Relaxed structures from a DFT study of Mn at the coincidence interface of Ir(111) with two sheets of graphene

They can include metastable forms and reference structures, such as a clean host or a free molecule. Learned potentials proposed many of the starting structures, and made any amorphous part.

A periodic cell (C64Ir77Mn, net moment 3.3 μB), relaxed in r2SCAN+rVV10 with the first 45 atoms held:
142
Lattice="9.4881 2.3477 0 -6.7772 7.0431 0 0 0 21.2201" pbc="T T T"
C 3.05 2.923 15.639
C 5.421 3.511 15.639
C 4.066 3.901 15.63
C 3.727 5.27 15.639
C 1.017 0.967 15.684
C 3.389 1.554 15.655
C 5.76 2.142 15.655
C 0.678 2.336 15.676
C -0.678 2.728 15.681
C 8.132 2.728 15.684
C 1.695 3.314 15.655
C -1.017 4.097 15.677
C 7.792 4.097 15.676
C -2.373 4.488 15.678
C 6.437 4.489 15.655
C 1.356 4.683 15.658
C 0 5.075 15.678
C 2.372 5.661 15.655
C -2.712 5.858 15.677
C 6.098 5.858 15.658
C -4.067 6.249 15.681
C 4.743 6.248 15.655
C -0.339 6.445 15.677
C -1.695 6.837 15.678
C 2.033 7.031 15.676
C 0.677 7.423 15.681
C -4.405 7.619 15.676
C 4.404 7.618 15.676
C 3.049 8.009 15.684
C -2.033 8.207 15.658
C 0.338 8.793 15.676
C 2.71 9.379 15.696
Ir -1.356 2.334 19.129
Ir 1.353 2.339 19.13
Ir 4.063 2.337 19.133
Ir 6.775 2.333 19.13
Ir -2.71 4.682 19.129
Ir 0 4.686 19.129
Ir 2.712 4.686 19.133
Ir 5.422 4.681 19.133
Ir -4.069 7.033 19.129
Ir -1.358 7.031 19.129
Ir 1.357 7.033 19.129
Ir 4.069 7.032 19.13
Ir 2.71 9.379 19.128
Ir -0.002 1.555 0.078
Ir 2.709 1.555 0.077
Ir 5.421 1.555 0.081
Ir -1.356 3.901 0.076
Ir 1.354 3.903 0.083
Ir 4.064 3.901 0.079
Ir 6.777 3.901 0.081
Ir -2.71 6.249 0.085
Ir 5.419 6.248 0.085
Ir -5.424 6.253 0.086
Ir 0 6.251 0.077
Ir 2.709 6.251 0.078
Ir 1.354 8.598 0.081
Ir 1.355 0.769 2.279
Ir -2.708 3.119 2.281
Ir 0.002 3.121 2.283
Ir 2.708 3.121 2.282
Ir 5.42 3.119 2.282
Ir 8.133 3.121 2.283
Ir -4.067 5.467 2.28
Ir -1.358 5.469 2.278
Ir 1.355 5.465 2.282
Ir 4.068 5.469 2.278
Ir -2.713 7.818 2.281
Ir 0 7.814 2.282
Ir 2.709 7.812 2.282
Ir -1.347 2.342 4.513
Ir 1.354 2.337 4.507
Ir 4.055 2.34 4.512
Ir 6.776 2.335 4.51
Ir -2.713 4.682 4.508
Ir 0.001 4.684 4.507
Ir 2.71 4.682 4.507
Ir 5.423 4.683 4.508
Ir -4.065 7.03 4.508
Ir -1.357 7.032 4.51
Ir 1.356 7.02 4.513
Ir 4.066 7.032 4.508
Ir 2.709 9.377 4.51
Ir 0.001 1.568 6.711
Ir 2.694 1.556 6.709
Ir 5.413 1.56 6.708
Ir -1.343 3.912 6.71
Mn 1.356 3.9 6.71
Ir 4.053 3.893 6.71
Ir 6.787 3.904 6.708
Ir -2.706 6.243 6.703
Ir 0.012 6.24 6.712
Ir 2.715 6.23 6.71
Ir 5.414 6.244 6.702
Ir -5.42 6.253 6.702
Ir 1.352 8.585 6.708
Ir 1.352 0.781 8.868
Ir -2.714 3.123 8.871
Ir 0.016 3.132 8.864
Ir 2.694 3.121 8.865
Ir 5.43 3.126 8.874
Ir 8.133 3.111 8.87
Ir 1.359 5.447 8.865
Ir -4.069 5.464 8.868
Ir -1.343 5.462 8.873
Ir 4.054 5.456 8.872
Ir -2.714 7.807 8.871
Ir -0.011 7.822 8.874
Ir 2.711 7.816 8.867
C -1.675 1.755 12.343
C 2.051 1.952 12.342
C 0.696 2.342 12.349
C 4.424 2.539 12.314
C 3.068 2.93 12.318
C -2.014 3.125 12.325
C 6.797 3.125 12.336
C -3.37 3.517 12.318
C 5.441 3.516 12.312
C 0.357 3.712 12.33
C -0.998 4.103 12.326
C 2.73 4.3 12.317
C 1.374 4.691 12.323
C -3.708 4.888 12.327
C 5.103 4.887 12.313
C -5.064 5.279 12.346
C 3.747 5.278 12.315
C -1.336 5.473 12.316
C -2.692 5.865 12.326
C 1.036 6.061 12.329
C -0.319 6.452 12.326
C 3.408 6.649 12.338
C 2.053 7.039 12.345
C -3.031 7.235 12.328
C -4.387 7.626 12.348
C -0.658 7.821 12.326
C -2.014 8.213 12.32
C 0.359 8.799 12.345
C -0.32 1.364 12.362
C -5.403 6.648 12.363
C -6.758 7.039 12.371
C 1.714 8.408 12.36

A periodic cell (C64Ir77Mn, net moment 3.3 μB), relaxed in r2SCAN+rVV10 with the first 45 atoms held:
142
Lattice="9.4881 2.3477 0 -6.7772 7.0431 0 0 0 21.2201" pbc="T T T"
C 3.05 2.923 15.639
C 5.421 3.511 15.639
C 4.066 3.901 15.63
C 3.727 5.27 15.639
C 1.017 0.967 15.684
C 3.389 1.554 15.655
C 5.76 2.142 15.655
C 0.678 2.336 15.676
C -0.678 2.728 15.681
C 8.132 2.728 15.684
C 1.695 3.314 15.655
C -1.017 4.097 15.677
C 7.792 4.097 15.676
C -2.373 4.488 15.678
C 6.437 4.489 15.655
C 1.356 4.683 15.658
C 0 5.075 15.678
C 2.372 5.661 15.655
C -2.712 5.858 15.677
C 6.098 5.858 15.658
C -4.067 6.249 15.681
C 4.743 6.248 15.655
C -0.339 6.445 15.677
C -1.695 6.837 15.678
C 2.033 7.031 15.676
C 0.677 7.423 15.681
C -4.405 7.619 15.676
C 4.404 7.618 15.676
C 3.049 8.009 15.684
C -2.033 8.207 15.658
C 0.338 8.793 15.676
C 2.71 9.379 15.696
Ir -1.356 2.334 19.129
Ir 1.353 2.339 19.13
Ir 4.063 2.337 19.133
Ir 6.775 2.333 19.13
Ir -2.71 4.682 19.129
Ir 0 4.686 19.129
Ir 2.712 4.686 19.133
Ir 5.422 4.681 19.133
Ir -4.069 7.033 19.129
Ir -1.358 7.031 19.129
Ir 1.357 7.033 19.129
Ir 4.069 7.032 19.13
Ir 2.71 9.379 19.128
Ir -0.001 1.554 0.079
Ir 2.708 1.554 0.08
Ir 5.421 1.554 0.079
Ir -1.356 3.902 0.077
Ir 1.354 3.903 0.078
Ir 4.064 3.903 0.079
Ir 6.777 3.902 0.08
Ir -5.422 6.249 0.086
Ir -2.712 6.248 0.077
Ir 5.419 6.25 0.085
Ir -0.001 6.251 0.079
Ir 2.711 6.253 0.086
Ir 1.356 8.599 0.079
Ir 1.356 0.774 2.28
Ir -2.711 3.119 2.279
Ir -0.001 3.12 2.285
Ir 2.709 3.119 2.279
Ir 5.422 3.12 2.278
Ir 8.132 3.122 2.28
Ir -4.061 5.464 2.287
Ir -1.354 5.467 2.279
Ir 1.353 5.468 2.279
Ir 4.059 5.464 2.286
Ir -2.711 7.816 2.278
Ir -0.001 7.815 2.278
Ir 2.71 7.822 2.288
Ir -1.354 2.338 4.51
Ir 1.353 2.337 4.51
Ir 4.064 2.337 4.506
Ir 6.779 2.336 4.507
Ir -2.717 4.688 4.497
Ir 0 4.682 4.51
Ir 2.717 4.686 4.497
Ir 5.427 4.683 4.506
Ir -4.069 7.036 4.507
Ir -1.357 7.03 4.508
Ir 1.352 7.027 4.508
Ir 4.066 7.032 4.511
Ir 2.709 9.373 4.498
Ir -0.001 1.57 6.727
Ir 2.696 1.563 6.714
Ir 5.421 1.554 6.705
Ir -1.34 3.894 6.728
Ir 1.342 3.891 6.728
Ir 4.066 3.906 6.696
Ir 6.793 3.911 6.714
Ir -5.422 6.247 6.701
Ir -2.714 6.245 6.697
Ir -0.001 6.23 6.717
Ir 2.711 6.247 6.702
Ir 5.421 6.248 6.701
Ir 1.359 8.595 6.697
Ir 1.375 0.749 8.869
Ir -2.737 3.114 8.872
Ir 2.74 3.102 8.87
Ir 5.425 3.132 8.881
Ir 8.109 3.106 8.866
Ir -4.055 5.462 8.874
Ir -1.356 5.496 8.871
Ir 1.362 5.494 8.873
Ir 4.055 5.455 8.876
Ir -2.721 7.811 8.881
Ir 0.003 7.811 8.88
Ir 2.704 7.828 8.872
Mn 0.003 3.12 9.065
C 4.813 1.241 12.331
C 2.102 2.024 12.346
C 4.475 2.61 12.326
C 3.118 3.002 12.324
C -1.964 3.197 12.337
C -3.32 3.589 12.327
C 5.491 3.588 12.327
C 0.408 3.784 12.335
C -0.948 4.175 12.332
C 2.78 4.372 12.322
C 1.425 4.763 12.325
C -3.658 4.959 12.331
C 5.153 4.958 12.323
C -5.014 5.351 12.348
C 3.797 5.35 12.32
C -1.286 5.546 12.322
C -2.642 5.937 12.332
C 1.087 6.133 12.334
C -0.269 6.524 12.334
C 3.458 6.721 12.341
C -2.981 7.307 12.334
C -0.608 7.893 12.338
C 0.069 0.067 12.378
C 2.44 0.655 12.352
C -0.27 1.436 12.371
C -1.626 1.827 12.358
C 7.186 1.828 12.358
C 0.746 2.414 12.353
C 6.847 3.197 12.351
C -5.353 6.72 12.366
C 2.103 7.111 12.351
C 1.764 8.48 12.37

A periodic cell (C64Ir77Mn, net moment 3.3 μB), relaxed in r2SCAN+rVV10 with the first 45 atoms held:
142
Lattice="9.4881 2.3477 0 -6.7772 7.0431 0 0 0 21.2201" pbc="T T T"
C 3.05 2.923 15.639
C 5.421 3.511 15.639
C 4.066 3.901 15.63
C 3.727 5.27 15.639
C 1.017 0.967 15.684
C 3.389 1.554 15.655
C 5.76 2.142 15.655
C 0.678 2.336 15.676
C -0.678 2.728 15.681
C 8.132 2.728 15.684
C 1.695 3.314 15.655
C -1.017 4.097 15.677
C 7.792 4.097 15.676
C -2.373 4.488 15.678
C 6.437 4.489 15.655
C 1.356 4.683 15.658
C 0 5.075 15.678
C 2.372 5.661 15.655
C -2.712 5.858 15.677
C 6.098 5.858 15.658
C -4.067 6.249 15.681
C 4.743 6.248 15.655
C -0.339 6.445 15.677
C -1.695 6.837 15.678
C 2.033 7.031 15.676
C 0.677 7.423 15.681
C -4.405 7.619 15.676
C 4.404 7.618 15.676
C 3.049 8.009 15.684
C -2.033 8.207 15.658
C 0.338 8.793 15.676
C 2.71 9.379 15.696
Ir -1.356 2.334 19.129
Ir 1.353 2.339 19.13
Ir 4.063 2.337 19.133
Ir 6.775 2.333 19.13
Ir -2.71 4.682 19.129
Ir 0 4.686 19.129
Ir 2.712 4.686 19.133
Ir 5.422 4.681 19.133
Ir -4.069 7.033 19.129
Ir -1.358 7.031 19.129
Ir 1.357 7.033 19.129
Ir 4.069 7.032 19.13
Ir 2.71 9.379 19.128
Ir -0.001 1.554 0.08
Ir 2.709 1.557 0.086
Ir 5.419 1.554 0.085
Ir -1.356 3.902 0.078
Ir 1.355 3.904 0.078
Ir 4.067 3.901 0.086
Ir 6.777 3.9 0.079
Ir -5.423 6.251 0.079
Ir -2.714 6.251 0.077
Ir -0.001 6.251 0.079
Ir 2.71 6.251 0.079
Ir 5.421 6.25 0.079
Ir 1.355 8.598 0.079
Ir 1.354 0.772 2.28
Ir -2.711 3.121 2.278
Ir -0.001 3.12 2.278
Ir 2.71 3.127 2.287
Ir 5.428 3.116 2.287
Ir 8.135 3.119 2.28
Ir -4.068 5.466 2.28
Ir -1.355 5.467 2.278
Ir 1.355 5.469 2.28
Ir 4.067 5.469 2.279
Ir -2.718 7.811 2.286
Ir 0.001 7.814 2.28
Ir 2.71 7.815 2.286
Ir -1.356 2.334 4.507
Ir 1.352 2.332 4.508
Ir 4.066 2.336 4.511
Ir 6.771 2.34 4.497
Ir -2.712 4.685 4.507
Ir 0.002 4.684 4.507
Ir 2.71 4.677 4.497
Ir 5.419 4.689 4.506
Ir -4.06 7.034 4.497
Ir -1.35 7.031 4.507
Ir 1.357 7.033 4.511
Ir 4.064 7.032 4.511
Ir 2.711 9.377 4.511
Ir 0 1.535 6.715
Ir 2.713 1.553 6.701
Ir 5.422 1.554 6.702
Ir -1.355 3.901 6.706
Ir 1.361 3.899 6.698
Ir 4.067 3.9 6.701
Ir 6.774 3.898 6.696
Ir -5.434 6.238 6.727
Ir -2.711 6.253 6.697
Ir 0.017 6.258 6.716
Ir 2.71 6.265 6.728
Ir 5.406 6.257 6.715
Ir 1.371 8.589 6.728
Ir 1.365 0.796 8.868
Ir -2.718 3.118 8.881
Ir 0.009 3.112 8.881
Ir 2.709 3.13 8.876
Ir 5.436 3.119 8.876
Ir 8.134 3.151 8.867
Ir 4.083 5.447 8.873
Ir -4.041 5.45 8.869
Ir -1.353 5.477 8.883
Ir 1.329 5.452 8.87
Ir -2.72 7.801 8.875
Ir -0.029 7.81 8.872
Mn 2.708 7.815 9.064
C 2.018 1.921 12.347
C 4.391 2.508 12.322
C 3.035 2.899 12.323
C -2.047 3.095 12.336
C 6.764 3.094 12.345
C 5.408 3.486 12.321
C 0.324 3.682 12.337
C -1.031 4.073 12.336
C 2.697 4.269 12.322
C 1.341 4.66 12.329
C -3.741 4.857 12.335
C 5.07 4.856 12.321
C 3.714 5.247 12.32
C -1.37 5.443 12.327
C -2.725 5.835 12.336
C 6.085 5.834 12.328
C 1.003 6.03 12.334
C -0.353 6.421 12.336
C 3.375 6.618 12.342
C 2.02 7.008 12.35
C -3.064 7.204 12.337
C -0.691 7.79 12.335
C -2.048 8.182 12.329
C -0.353 1.334 12.368
C 0.663 2.312 12.355
C 7.78 4.072 12.353
C -5.436 6.618 12.367
C -4.42 7.596 12.354
C 4.391 7.596 12.351
C 1.681 8.378 12.365
C 0.325 8.769 12.351
C 2.697 9.356 12.376

A slab (C64Ir77Mn, net moment 3.3 μB), relaxed in r2SCAN+rVV10 with the first 45 atoms held:
142
Lattice="9.4881 2.3477 0 -6.7772 7.0431 0 0 0 30.78" pbc="T T F"
C 3.389 1.554 9.831
C 5.76 2.142 9.831
C 3.05 2.923 9.815
C 1.695 3.314 9.831
C 5.421 3.511 9.815
C 4.066 3.901 9.806
C 6.437 4.489 9.831
C 1.356 4.683 9.834
C 3.727 5.27 9.815
C 2.372 5.661 9.831
C 6.098 5.858 9.834
C 4.743 6.248 9.831
C -2.033 8.207 9.834
C 1.017 0.967 9.86
C 0.678 2.336 9.852
C -0.678 2.728 9.856
C 8.132 2.728 9.86
C -1.017 4.097 9.853
C 7.792 4.097 9.852
C -2.373 4.488 9.854
C 0 5.075 9.854
C -2.712 5.858 9.853
C -4.067 6.249 9.856
C -0.339 6.445 9.853
C -1.695 6.837 9.854
C 2.033 7.031 9.852
C 0.677 7.423 9.856
C -4.405 7.619 9.852
C 4.404 7.618 9.852
C 3.049 8.009 9.86
C 0.338 8.793 9.852
C 2.71 9.379 9.871
Ir -1.356 2.334 13.305
Ir 1.353 2.339 13.306
Ir 4.063 2.337 13.309
Ir 6.775 2.333 13.306
Ir -2.71 4.682 13.305
Ir 0 4.686 13.305
Ir 2.712 4.686 13.309
Ir 5.422 4.681 13.309
Ir -4.069 7.033 13.305
Ir -1.358 7.031 13.305
Ir 1.357 7.033 13.305
Ir 4.069 7.032 13.306
Ir 2.71 9.379 13.304
C -0.311 1.279 6.487
C 2.061 1.866 6.484
C 0.705 2.257 6.486
C 4.433 2.453 6.479
C 3.077 2.844 6.48
C -2.006 3.039 6.485
C 6.805 3.039 6.483
C 5.449 3.431 6.48
C 0.366 3.626 6.485
C -0.989 4.018 6.486
C 7.822 4.018 6.486
C 2.739 4.213 6.479
C 1.383 4.604 6.483
C -3.7 4.8 6.484
C 5.111 4.8 6.479
C 3.755 5.191 6.479
C -1.328 5.387 6.486
C -2.683 5.778 6.486
C 6.127 5.778 6.483
C 1.044 5.974 6.484
C -0.311 6.365 6.486
C -5.394 6.561 6.487
C 3.416 6.561 6.483
C 2.061 6.952 6.485
C -3.022 7.148 6.485
C -4.378 7.539 6.486
C 4.433 7.539 6.485
C -0.65 7.735 6.485
C -2.006 8.126 6.483
C 1.722 8.322 6.487
C 0.367 8.713 6.485
C 2.739 9.3 6.488
Ir -0.001 1.554 15.473
Ir 2.708 1.553 15.481
Ir 5.422 1.554 15.473
Ir -1.356 3.902 15.476
Ir 1.355 3.905 15.481
Ir 4.069 3.901 15.482
Ir 6.78 3.901 15.474
Ir -5.423 6.249 15.474
Ir -2.711 6.249 15.475
Ir 0 6.252 15.473
Ir 2.712 6.252 15.473
Ir 5.423 6.251 15.476
Ir 1.356 8.598 15.479
Ir 1.358 0.775 17.675
Ir -2.71 3.12 17.677
Ir -0.002 3.118 17.677
Ir 2.711 3.121 17.676
Ir 5.42 3.122 17.674
Ir 8.133 3.118 17.679
Ir -4.068 5.469 17.678
Ir -1.355 5.47 17.677
Ir 1.355 5.466 17.674
Ir 4.065 5.472 17.677
Ir -2.708 7.816 17.677
Ir 0.002 7.818 17.678
Ir 2.708 7.818 17.679
Ir -1.353 2.325 19.908
Ir 1.356 2.339 19.903
Ir 4.066 2.336 19.903
Ir 6.78 2.337 19.903
Ir -2.71 4.684 19.904
Ir 0 4.683 19.904
Ir 2.713 4.684 19.903
Ir 5.423 4.686 19.904
Ir -4.064 7.032 19.905
Ir -1.345 7.039 19.907
Ir 1.355 7.033 19.902
Ir 4.058 7.037 19.908
Ir 2.712 9.378 19.904
Ir 0.005 1.538 22.108
Ir 2.705 1.554 22.099
Ir 5.435 1.568 22.107
Ir -1.357 3.892 22.104
Ir 1.358 3.911 22.099
Ir 4.072 3.899 22.099
Ir 6.79 3.895 22.108
Ir -5.434 6.244 22.108
Ir -2.7 6.254 22.105
Ir 0.001 6.266 22.108
Ir 2.695 6.256 22.107
Ir 5.415 6.258 22.105
Mn 1.356 8.598 22.107
Ir 1.347 0.765 24.266
Ir -2.718 3.127 24.267
Ir 0.007 3.123 24.264
Ir 2.712 3.122 24.263
Ir 5.437 3.119 24.265
Ir 8.139 3.103 24.26
Ir -4.056 5.475 24.268
Ir -1.354 5.459 24.267
Ir 1.354 5.483 24.265
Ir 4.067 5.465 24.264
Ir -2.713 7.82 24.264
Ir 0.016 7.832 24.259
Ir 2.693 7.822 24.259

A slab (C64Ir77Mn, net moment 3.3 μB), relaxed in r2SCAN+rVV10 with the first 45 atoms held:
142
Lattice="9.4881 2.3477 0 -6.7772 7.0431 0 0 0 30.78" pbc="T T F"
C 3.389 1.554 9.831
C 5.76 2.142 9.831
C 3.05 2.923 9.815
C 1.695 3.314 9.831
C 5.421 3.511 9.815
C 4.066 3.901 9.806
C 6.437 4.489 9.831
C 1.356 4.683 9.834
C 3.727 5.27 9.815
C 2.372 5.661 9.831
C 6.098 5.858 9.834
C 4.743 6.248 9.831
C -2.033 8.207 9.834
C 1.017 0.967 9.86
C 0.678 2.336 9.852
C -0.678 2.728 9.856
C 8.132 2.728 9.86
C -1.017 4.097 9.853
C 7.792 4.097 9.852
C -2.373 4.488 9.854
C 0 5.075 9.854
C -2.712 5.858 9.853
C -4.067 6.249 9.856
C -0.339 6.445 9.853
C -1.695 6.837 9.854
C 2.033 7.031 9.852
C 0.677 7.423 9.856
C -4.405 7.619 9.852
C 4.404 7.618 9.852
C 3.049 8.009 9.86
C 0.338 8.793 9.852
C 2.71 9.379 9.871
Ir -1.356 2.334 13.305
Ir 1.353 2.339 13.306
Ir 4.063 2.337 13.309
Ir 6.775 2.333 13.306
Ir -2.71 4.682 13.305
Ir 0 4.686 13.305
Ir 2.712 4.686 13.309
Ir 5.422 4.681 13.309
Ir -4.069 7.033 13.305
Ir -1.358 7.031 13.305
Ir 1.357 7.033 13.305
Ir 4.069 7.032 13.306
Ir 2.71 9.379 13.304
C -0.278 1.3 6.485
C 2.094 1.887 6.481
C 0.739 2.279 6.483
C 4.466 2.474 6.477
C 3.111 2.865 6.477
C -1.972 3.061 6.483
C 6.838 3.061 6.481
C 5.483 3.452 6.477
C 0.4 3.648 6.482
C -0.955 4.039 6.484
C 7.855 4.039 6.484
C 2.772 4.235 6.477
C 1.417 4.626 6.48
C -3.666 4.822 6.482
C 5.144 4.822 6.477
C 3.789 5.213 6.477
C -1.294 5.409 6.484
C -2.65 5.8 6.484
C 6.161 5.8 6.481
C 1.078 5.996 6.482
C -0.278 6.387 6.484
C -5.361 6.583 6.485
C 3.45 6.583 6.481
C 2.094 6.974 6.483
C -2.989 7.17 6.482
C -4.344 7.561 6.483
C 4.466 7.561 6.483
C -0.617 7.757 6.483
C -1.972 8.148 6.481
C 1.756 8.344 6.485
C 0.4 8.735 6.483
C 2.772 9.322 6.486
Ir 0.001 1.554 15.475
Ir 2.711 1.554 15.476
Ir 5.423 1.554 15.475
Ir -1.354 3.902 15.473
Ir 1.356 3.903 15.474
Ir 4.066 3.903 15.476
Ir 6.779 3.902 15.476
Ir -5.419 6.249 15.482
Ir -2.71 6.248 15.473
Ir 5.421 6.25 15.481
Ir 0.002 6.25 15.475
Ir 2.713 6.253 15.482
Ir 1.359 8.599 15.474
Ir 1.357 0.775 17.677
Ir -2.709 3.119 17.675
Ir 0.001 3.121 17.682
Ir 2.711 3.119 17.676
Ir 5.424 3.12 17.675
Ir 8.134 3.123 17.677
Ir -4.059 5.465 17.683
Ir -1.352 5.468 17.675
Ir 1.355 5.469 17.675
Ir 4.061 5.465 17.683
Ir -2.71 7.817 17.674
Ir 0.001 7.816 17.674
Ir 2.712 7.824 17.684
Ir -1.351 2.338 19.907
Ir 1.357 2.338 19.907
Ir 4.068 2.338 19.903
Ir 6.782 2.337 19.904
Ir -2.713 4.689 19.893
Ir 0.004 4.683 19.907
Ir 2.72 4.688 19.894
Ir 5.431 4.685 19.903
Ir -4.066 7.038 19.903
Ir -1.353 7.031 19.903
Ir 1.355 7.027 19.904
Ir 4.07 7.033 19.908
Ir 2.713 9.374 19.895
Ir 0.002 1.572 22.126
Ir 2.697 1.565 22.114
Ir 5.425 1.555 22.104
Ir -1.336 3.897 22.125
Ir 1.345 3.893 22.126
Ir 4.069 3.908 22.095
Ir 6.798 3.913 22.114
Ir -2.711 6.248 22.094
Ir 0.002 6.231 22.114
Ir -5.419 6.251 22.101
Ir 2.715 6.251 22.099
Ir 5.425 6.252 22.1
Ir 1.363 8.597 22.095
Ir 1.38 0.754 24.27
Ir -2.736 3.114 24.269
Ir 2.741 3.107 24.266
Ir 5.428 3.13 24.276
Ir 8.109 3.107 24.266
Ir -4.048 5.467 24.27
Ir -1.351 5.5 24.266
Ir 1.367 5.498 24.269
Ir 4.061 5.458 24.27
Ir -2.716 7.815 24.276
Ir 0.011 7.81 24.276
Ir 2.71 7.831 24.27
Mn 0.004 3.122 24.485

A slab (C64Ir78Mn, net moment 5.7 μB), relaxed in r2SCAN+rVV10 with the first 45 atoms held:
143
Lattice="9.4881 2.3477 0 -6.7772 7.0431 0 0 0 30.78" pbc="T T F"
C 3.389 1.554 9.831
C 5.76 2.142 9.831
C 3.05 2.923 9.815
C 1.695 3.314 9.831
C 5.421 3.511 9.815
C 4.066 3.901 9.806
C 6.437 4.489 9.831
C 1.356 4.683 9.834
C 3.727 5.27 9.815
C 2.372 5.661 9.831
C 6.098 5.858 9.834
C 4.743 6.248 9.831
C -2.033 8.207 9.834
C 1.017 0.967 9.86
C 0.678 2.336 9.852
C -0.678 2.728 9.856
C 8.132 2.728 9.86
C -1.017 4.097 9.853
C 7.792 4.097 9.852
C -2.373 4.488 9.854
C 0 5.075 9.854
C -2.712 5.858 9.853
C -4.067 6.249 9.856
C -0.339 6.445 9.853
C -1.695 6.837 9.854
C 2.033 7.031 9.852
C 0.677 7.423 9.856
C -4.405 7.619 9.852
C 4.404 7.618 9.852
C 3.049 8.009 9.86
C 0.338 8.793 9.852
C 2.71 9.379 9.871
Ir -1.356 2.334 13.305
Ir 1.353 2.339 13.306
Ir 4.063 2.337 13.309
Ir 6.775 2.333 13.306
Ir -2.71 4.682 13.305
Ir 0 4.686 13.305
Ir 2.712 4.686 13.309
Ir 5.422 4.681 13.309
Ir -4.069 7.033 13.305
Ir -1.358 7.031 13.305
Ir 1.357 7.033 13.305
Ir 4.069 7.032 13.306
Ir 2.71 9.379 13.304
Mn 4.77 6.288 4.463
C 0.023 0.025 6.502
C 2.397 0.613 6.5
C 4.77 1.197 6.492
C -0.314 1.393 6.498
C -1.668 1.782 6.5
C 7.14 1.783 6.495
C 2.057 1.98 6.494
C 0.702 2.371 6.496
C 4.429 2.564 6.492
C 3.074 2.955 6.494
C -2 3.151 6.503
C 6.804 3.151 6.496
C -3.355 3.542 6.519
C 5.449 3.536 6.497
C 0.364 3.739 6.495
C -0.989 4.132 6.5
C 2.729 4.321 6.497
C 1.377 4.718 6.497
C -3.697 4.92 6.519
C 5.11 4.905 6.514
C -5.061 5.314 6.522
C 3.746 5.299 6.516
C -1.328 5.502 6.499
C -2.68 5.899 6.503
C 1.039 6.087 6.497
C -0.314 6.48 6.495
C -5.399 6.683 6.505
C 3.405 6.677 6.518
C 2.049 7.069 6.503
C -3.024 7.264 6.497
C -0.653 7.849 6.492
C 1.717 8.437 6.5
Ir 0 1.554 15.477
Ir 2.71 1.554 15.477
Ir 5.422 1.554 15.477
Ir -1.355 3.902 15.476
Ir 1.355 3.902 15.477
Ir 4.066 3.902 15.478
Ir 6.778 3.902 15.477
Ir -2.711 6.25 15.476
Ir -5.422 6.25 15.477
Ir 0 6.251 15.476
Ir 2.711 6.251 15.477
Ir 5.422 6.25 15.477
Ir 1.356 8.598 15.477
Ir 1.355 0.773 17.679
Ir -2.711 3.121 17.678
Ir -0.001 3.121 17.679
Ir 2.71 3.121 17.679
Ir 5.422 3.121 17.679
Ir 8.132 3.121 17.679
Ir -4.067 5.469 17.679
Ir -1.356 5.468 17.678
Ir 1.355 5.469 17.678
Ir 4.066 5.469 17.679
Ir -2.711 7.816 17.678
Ir 0 7.816 17.679
Ir 2.711 7.816 17.679
Ir -1.354 2.336 19.905
Ir 1.357 2.337 19.905
Ir 4.067 2.336 19.904
Ir 6.778 2.336 19.905
Ir -2.71 4.684 19.904
Ir 0.001 4.684 19.904
Ir 2.712 4.684 19.904
Ir 5.423 4.684 19.904
Ir -4.065 7.032 19.905
Ir -1.354 7.032 19.904
Ir 1.357 7.032 19.905
Ir 4.068 7.032 19.905
Ir 2.712 9.38 19.905
Ir 0.001 1.555 22.108
Ir 2.712 1.555 22.108
Ir 5.422 1.555 22.108
Ir -1.355 3.903 22.108
Ir 1.356 3.903 22.108
Ir 4.067 3.903 22.108
Ir 6.778 3.903 22.108
Ir -5.421 6.25 22.108
Ir -2.71 6.25 22.108
Ir 0 6.25 22.108
Ir 2.711 6.25 22.108
Ir 5.422 6.25 22.108
Ir 1.356 8.598 22.108
Ir 1.357 0.774 24.276
Ir -2.709 3.121 24.276
Ir 0.001 3.121 24.276
Ir 2.712 3.121 24.276
Ir 5.423 3.121 24.276
Ir 8.134 3.121 24.276
Ir -4.065 5.469 24.276
Ir -1.354 5.469 24.276
Ir 1.357 5.469 24.276
Ir 4.068 5.469 24.276
Ir -2.709 7.817 24.276
Ir 0.001 7.817 24.276
Ir 2.712 7.817 24.276
